Simulation summary

An O atom (bonded to 2 In, 1 Ga and 1 Zn; 3.72 Å from the defect) at an O vacancy (charge +2; the missing O was bonded to 3 In and 1 Zn; nearest metals In at 2.2 Å, In at 2.2 Å, In at 2.4 Å, Zn at 2.9 Å and In at 3.6 Å) in a-In–Ga–Zn–O with cation ratio In:Ga:Zn = 2:1:1 was studied in LAK on r2SCAN geometries (remark: such values missed their lab check; a learned potential made the glass; includes a lasting rearrangement of the glass), where its ¹⁷O quadrupole coupling constant (C_Q) equals 1.22 MHz. Within HSE06 on r2SCAN geometries, an O atom (bonded to 2 In, 1 Ga and 1 Zn at 1.96 to 2.26 Å) in amorphous In-Ga-Zn oxide (In:Ga:Zn = 3:1:2) (defect-free, quenched sample 6) (remark: such values missed their lab check; a learned potential made the glass) is found to have a ¹⁷O quadrupole coupling constant (C_Q) of -2.06 MHz. An O atom (bonded to 2 In and 2 Zn at 1.94 to 2.22 Å) in a-In–Ga–Zn–O with cation ratio In:Ga:Zn = 2:1:2 (defect-free, melt-quenched sample 2) was studied in LAK on r2SCAN geometries (remark: such values missed their lab check; a learned potential made the glass), where its ¹⁷O quadrupole coupling constant (C_Q) equals -3.43 MHz. An O atom (bonded to 3 In; to 3 In and 1 Zn without the defect; 3.49 Å from the defect) at interstitial H (charge -1; as H on metal; nearest metals In at 1.8 Å, In at 1.8 Å, In at 3.2 Å, In at 3.3 Å and In at 3.5 Å) in a-In–Ga–Zn–O with cation ratio In:Ga:Zn = 10:1:1 was studied in r2SCAN (remark: such values missed their lab check; a learned potential made the glass; usually not the lowest form at this charge; includes a lasting rearrangement of the glass), where its ¹⁷O quadrupole coupling constant (C_Q) equals 2.61 MHz and its quadrupole asymmetry parameter η equals 0.41. Within r2SCAN, an O atom (bonded to 1 In, 1 Ga and 1 Zn; 3.77 Å from the defect) at interstitial H (charge -1; as a hydroxyl; nearest metals Zn at 2.4 Å, Ga at 2.4 Å, Ga at 2.5 Å, Ga at 2.6 Å and In at 2.7 Å) in reduced-density amorphous InGaZnO₄ (ρ = 5.53 g cm⁻³) (remark: such values missed their lab check; a learned potential made the glass; metals trap two of the electrons, and in HSE06 such forms are almost never as stable as charge +1; includes a lasting rearrangement of the glass) is found to have a ¹⁷O quadrupole coupling constant (C_Q) of 4.99 MHz and a quadrupole asymmetry parameter η of 0.68. Within HSE06 on r2SCAN geometries, an O atom (bonded to 2 In and 1 Ga; to 2 In and 2 Ga without the defect; 2.52 Å from the defect) at an O vacancy (charge +2; the missing O was bonded to 1 In and 2 Ga; nearest metals Ga at 1.7 Å, Ga at 1.9 Å, In at 2.2 Å, In at 3.2 Å and Ga at 3.5 Å) in amorphous In-Ga oxide (In:Ga = 1:2) (remark: such values missed their lab check; a learned potential made the glass) is found to have a ¹⁷O quadrupole coupling constant (C_Q) of 4.12 MHz. Within HSE06 on r2SCAN geometries, an O atom (bonded to 2 In and 1 Ga; 3.05 Å from the defect) at an O vacancy holding one H (charge -1; as H on metal; the missing O was bonded to 2 In and 1 Ga; nearest metals In at 1.8 Å, In at 2.2 Å, Ga at 2.9 Å, Ga at 3.2 Å and Ga at 3.2 Å) in a-InGaO (In:Ga = 2:1) (remark: such values missed their lab check; a learned potential made the glass; it may ionize in a larger cell; metals trap two of the electrons, and in HSE06 such forms are almost never as stable as charge +1) is found to have a ¹⁷O quadrupole coupling constant (C_Q) of 4.48 MHz. An O atom (bonded to 2 In, 1 Ga and 1 Zn; 3.35 Å from the defect) at interstitial H (charge -1; as a hydroxyl; nearest metals Zn at 2.6 Å, Ga at 2.6 Å, Ga at 2.7 Å, In at 3.3 Å and In at 3.3 Å) in a-In–Ga–Zn–O with cation ratio In:Ga:Zn = 1:3:2 was studied in HSE06 on r2SCAN geometries (remark: such values missed their lab check; a learned potential made the glass; metals trap two of the electrons, and in HSE06 such forms are almost never as stable as charge +1), where its ¹⁷O quadrupole coupling constant (C_Q) equals 4.26 MHz. An O atom (bonded to 4 Zn; to 1 In and 3 Zn without the defect; 3.00 Å from the defect) at an O vacancy holding one H (charge -1; as H on metal; the missing O was bonded to 1 Ga and 3 Zn; nearest metals Ga at 1.7 Å, Zn at 2.0 Å, Zn at 2.5 Å, Zn at 2.6 Å and Zn at 3.3 Å) in amorphous In-Ga-Zn oxide (In:Ga:Zn = 1:1:4) was studied in LAK on r2SCAN geometries (remark: such values missed their lab check; a learned potential made the glass; it may ionize in a larger cell; metals trap two of the electrons, and in HSE06 such forms are almost never as stable as charge +1; includes a lasting rearrangement of the glass), where its ¹⁷O quadrupole coupling constant (C_Q) equals 3.15 MHz. An O atom (bonded to 2 Ga; 3.14 Å from the defect) at an O vacancy (charge 0; the missing O was bonded to 3 Ga; nearest metals Ga at 1.5 Å, Ga at 1.6 Å, Ga at 2.2 Å, Ga at 3.4 Å and Ga at 3.7 Å) in a-GaZnO (Ga:Zn = 5:1) was studied in HSE06 on r2SCAN geometries (remark: such values missed their lab check; a learned potential made the glass; the sign means little, as η is near 1), where its ¹⁷O quadrupole coupling constant (C_Q) equals -5.38 MHz. An O atom (bonded to 3 Zn; 3.13 Å from the defect) at interstitial H (charge -1; as H on metal; nearest metals Ga at 1.6 Å, Zn at 1.8 Å, Zn at 2.8 Å, Ga at 2.9 Å and Ga at 2.9 Å) in a-GaZnO (Ga:Zn = 1:2) was studied in LAK on r2SCAN geometries (remark: such values missed their lab check; a learned potential made the glass; usually not the lowest form at this charge), where its ¹⁷O quadrupole coupling constant (C_Q) equals 2.60 MHz. An O atom (bonded to 1 In and 3 Zn; to 1 In and 2 Zn without the defect; 3.33 Å from the defect) at interstitial H (charge -1; as a hydroxyl; nearest metals Zn at 2.3 Å, Zn at 2.3 Å, Zn at 2.4 Å, Zn at 2.5 Å and Zn at 2.7 Å) in a-InZnO (In:Zn = 1:3) was studied in r2SCAN (remark: such values missed their lab check; a learned potential made the glass; it may ionize in a larger cell; metals trap two of the electrons, and in HSE06 such forms are almost never as stable as charge +1; includes a lasting rearrangement of the glass), where its ¹⁷O quadrupole coupling constant (C_Q) equals -3.14 MHz and its quadrupole asymmetry parameter η equals 0.27. Within HSE06 on r2SCAN geometries, an O atom (bonded to 3 In and 1 Zn; 3.34 Å from the defect) at an O vacancy holding one H (charge +1; as H on metal; the missing O was bonded to 3 In and 1 Ga; nearest metals In at 2.2 Å, In at 2.3 Å, Zn at 2.8 Å, In at 2.8 Å and Ga at 3.3 Å) in a-In–Ga–Zn–O with cation ratio In:Ga:Zn = 4:1:1 (remark: such values missed their lab check; a learned potential made the glass; the sign means little, as η is near 1) is found to have a ¹⁷O quadrupole coupling constant (C_Q) of -1.89 MHz. Within r2SCAN, an O atom (bonded to 4 In; 3.04 Å from the defect) at an O vacancy (charge +2; the missing O was bonded to 3 In; nearest metals In at 1.9 Å, In at 2.3 Å, In at 2.4 Å, In at 3.1 Å and Ga at 3.2 Å) in a-InGaO (In:Ga = 1:1) (remark: such values missed their lab check; a learned potential made the glass) is found to have a ¹⁷O quadrupole coupling constant (C_Q) of 1.53 MHz and a quadrupole asymmetry parameter η of 0.68. An O atom (bonded to 1 In and 3 Zn at 1.97 to 2.11 Å) in amorphous In-Zn oxide (In:Zn = 1:5) (defect-free, quenched sample 2) was studied in r2SCAN (remark: such values missed their lab check; a learned potential made the glass), where its ¹⁷O quadrupole coupling constant (C_Q) equals 2.01 MHz and its quadrupole asymmetry parameter η equals 0.19. An O atom (bonded to 3 In at 2.08 to 2.10 Å) in a-In₂O₃ (defect-free, melt-quenched sample 4) was studied in LAK on r2SCAN geometries (remark: such values missed their lab check; a learned potential made the glass), where its ¹⁷O quadrupole coupling constant (C_Q) equals 4.02 MHz.